First-principles data

formula  space group  experimental value  functional  result
zincblende HgSe  -  density = 8.25 g/cm³ (300 K), cohesive energy = 80 kcal/mol  r2SCAN+rVV10  calculated density 8.00 g/cm^3; E_coh per atom 1.95 eV/atom; density of states at the Fermi level 0.007 per eV per atom
Zr3Ga  Pnma  -  PBE  calculated density 6.57 g/cm^3; formation energy with respect to competing phases 89 meV per atom; E_coh per atom 5.57 eV/atom; density of states at the Fermi level 1.22 per eV per atom